ScGa2AlN4 (Pmm2) by WC → hole effective mass (harmonic mean over directions) 1.433 m_e
Al4CO4 (Cmc21), +4.5% shear, axes [010] and [100] by r2SCAN (remark: doubtful) → hole effective mass (harmonic mean over directions) 5.250 m_e
PbBeNa2P2 (P3m1) by r2SCAN → hole effective mass (harmonic mean over directions) 0.283 m_e, arithmetic mean of the Voigt and Reuss shear moduli 18.59 GPa, E_VRH 48.07 GPa, c11 115.5 GPa, c12 25.61 GPa
Al2Ge2O7 (C2/m), at 9 GPa by GLLB-SC (remark: doubtful) → hole effective mass (harmonic mean over directions) 2.007 m_e
Sc4SSeTe4 (Cm) by r2SCAN+D3(BJ) → hole effective mass (harmonic mean over directions) 0.311 m_e
MoBa3O6 (C2/m) by r2SCAN → hole effective mass (harmonic mean over directions) 1.858 m_e
C4H8N2S2 (C2/c), 2 GPa by PBEsol+D3(BJ) → hole effective mass (harmonic mean over directions) 2.272 m_e
Sn3Hg2Pb3S8 (Cm) by PBEsol (remark: doubtful: the gap is so narrow that the bands may be inverted) → hole effective mass (harmonic mean over directions) 0.310 m_e
Al2In2PSb3 (P-4m2) by r2SCAN → hole effective mass (harmonic mean over directions) 0.152 m_e, arithmetic mean of the Voigt and Reuss shear moduli 29.91 GPa, E_VRH 75.65 GPa, c11 99.50 GPa, c12 21.14 GPa
Al2ScLaO6 (Imm2) by r2SCAN → hole effective mass (harmonic mean over directions) 1.127 m_e
Ba4N2HCl (R-3m) by PBEsol → hole effective mass (harmonic mean over directions) 1.346 m_e
Cd4HgTe5 (Cm), at the lattice parameters of HgZn4Te5 by r2SCAN+rVV10 → hole effective mass (harmonic mean over directions) 0.185 m_e
thortveitite (Sc2Si2O7) (C2/m), at 3 GPa by PBEsol → hole effective mass (harmonic mean over directions) 2.988 m_e
ScCuOTe (P4/nmm) by r2SCAN → hole effective mass (harmonic mean over directions) 0.430 m_e
LiLa2AuO2Se2 (P-4m2) by PBEsol → hole effective mass (harmonic mean over directions) 0.456 m_e, arithmetic mean of the Voigt and Reuss shear moduli 34.46 GPa, E_VRH 89.67 GPa, c11 147.6 GPa, c12 51.18 GPa
NaHSe (P21/m), +2.25% shear, axes [001] and [010] by optB86b-vdW → hole effective mass (harmonic mean over directions) 0.657 m_e
InS (Pnnm) by r2SCAN → hole effective mass (harmonic mean over directions) 0.555 m_e
GaAlP2Te4Se4 (P1), -0.5% axial strain in the [100] direction by GLLB-SC (remark: doubtful) → hole effective mass (harmonic mean over directions) 0.526 m_e
GaIn3Te4, 2D sheet, uniaxially strained by +1.5% along a shortest lattice vector, transverse dimensions unchanged by LDA → hole effective mass (harmonic mean over directions) 2.511 m_e
C10H8Br2Cl2N2Pd (P-1), at 1 GPa by TASK (remark: doubtful) → hole effective mass (harmonic mean over directions) 5.766 m_e
ZnCN2 (P63/mmc) by LDA (remark: doubtful) → hole effective mass (harmonic mean over directions) 1.285 m_e
Pb2CaTe3 (Immm), at the lattice parameters of CaSn2Te3 by PBEsol → hole effective mass (harmonic mean over directions) 0.138 m_e, arithmetic mean of the Voigt and Reuss shear moduli 26.51 GPa, E_VRH 68.12 GPa, Poisson's ratio νH in the Hill approximation 0.285, isotropic aggregate VP 3.458 km s⁻¹
AuBaSeF (P4/nmm), at the lattice parameters of BaAgSeF by r2SCAN → hole effective mass (harmonic mean over directions) 0.609 m_e
Al2Ga3P4As (R3m), at the lattice parameters of In3Al2P4As by r2SCAN → hole effective mass (harmonic mean over directions) 0.199 m_e